DFT results

ordered WGe$_{0.25}$Si$_{1.75}$ (Pm), +5.4% shear, axes [100] and [010] by PET-OMat-S (machine-learned potential) → strain energy 18.64 meV atom⁻¹, shear stress 7.987 GPa